Computed values

AuTi6Sb (#200), 197Au Mössbauer effect; r2SCAN meta-GGA; ΔEQ(Au) -0.05 mm/s; gold electric field gradient (Vzz) -0.45 ×10²¹ V/m²; asymmetry parameter of the electric field gradient at Au 0.00
AuKRb2O2 (#58), 197Au Mössbauer effect; r2SCAN+rVV10; ΔEQ(Au) -6.01 mm/s; gold electric field gradient (Vzz) -56.6 ×10²¹ V/m²; asymmetry parameter of the electric field gradient at Au 0.10
IrFe8Nb3 (#160), 193Ir Mössbauer effect; r2SCAN meta-GGA; ΔEQ(Ir) 0.00 mm/s; iridium electric field gradient (Vzz) 0.014 ×10²¹ V/m²; asymmetry parameter of the electric field gradient at Ir 0.00
Ir2Ho3Ge3 (#63), 193Ir Mössbauer effect; r2SCAN meta-GGA; ΔEQ(Ir) 4.17 mm/s; iridium electric field gradient (Vzz) 27.0 ×10²¹ V/m²; asymmetry parameter of the electric field gradient at Ir 0.06
IrPaRbO6 (#74), 193Ir Mössbauer effect; r2SCAN meta-GGA; ΔEQ(Ir) 1.77 mm/s; iridium electric field gradient (Vzz) 11.4 ×10²¹ V/m²; asymmetry parameter of the electric field gradient at Ir 0.20
Au2RhNb2 (#71), 197Au Mössbauer effect; r2SCAN meta-GGA; ΔEQ(Au) -0.85 mm/s; gold electric field gradient (Vzz) -7.68 ×10²¹ V/m²; asymmetry parameter of the electric field gradient at Au 0.51
AuRhHf4 (#123), 197Au Mössbauer effect; r2SCAN meta-GGA; ΔEQ(Au) -2.26 mm/s; gold electric field gradient (Vzz) -21.3 ×10²¹ V/m²; asymmetry parameter of the electric field gradient at Au 0.00
GdIrBN (P4/nmm), 193Ir Mössbauer spectrum; r2SCAN meta-GGA; ΔEQ(Ir) 6.88 mm/s; iridium electric field gradient (Vzz) 44.6 ×10²¹ V/m²; asymmetry parameter of the electric field gradient at Ir 0.00
ZnIrLaGe2 (#119), 193Ir Mössbauer effect; r2SCAN meta-GGA; ΔEQ(Ir) -1.21 mm/s; iridium electric field gradient (Vzz) -7.84 ×10²¹ V/m²; asymmetry parameter of the electric field gradient at Ir 0.00
CuIrTe4 (C2/m), 193Ir Mössbauer spectrum; r2SCAN+rVV10; ΔEQ(Ir) 1.07 mm/s; iridium electric field gradient (Vzz) 6.93 ×10²¹ V/m²; asymmetry parameter of the electric field gradient at Ir 0.10
Ga9Ir2Sr (#191), 193Ir Mössbauer effect; r2SCAN meta-GGA; ΔEQ(Ir) 0.18 mm/s
Sn7Ir2La3 (#65), 193Ir Mössbauer effect; r2SCAN meta-GGA; ΔEQ(Ir) -0.60 mm/s; iridium electric field gradient (Vzz) -3.88 ×10²¹ V/m²; asymmetry parameter of the electric field gradient at Ir 0.18